Simulation summary

A (110) slab of CuMg2GaSe4 in I-42m, No. 121 was studied in r2SCAN, where its surface formation energy equals 0.47 J/m^2.
Within r2SCAN, a (301) slab of LiNd2Si2 in P4/mbm, No. 127 (remark: perhaps lowered by a distortion) is found to have a surface formation energy of 1.08 J/m^2.
Within PBEsol, a (001) slab of NbAs (niobium arsenide) in I41md, No. 109 is found to have a surface formation energy of 2.23 J/m^2.
A (118) slab of Nb2W3Mo4 in I4/mmm, No. 139 was studied in r2SCAN, where its surface formation energy equals 3.39 J/m^2.
A (001) slab of Sm2Ir3Ga9 in Cmcm, No. 63 was studied in r2SCAN, where its surface formation energy equals 1.42 J/m^2.
A (100) slab of chalcopyrite-type NaPN2 was studied in r2SCAN+rVV10, where its surface formation energy equals 1.95 J/m^2.
Within r2SCAN+D4, a (111) slab of AgHgBr3 in C2/m, No. 12 (remark: perhaps lowered by a distortion) is found to have a surface formation energy of 0.16 J/m^2.
Within r2SCAN, a (101) slab of Cu2SnTe3 in Imm2, No. 44 is found to have a surface formation energy of 0.29 J/m^2.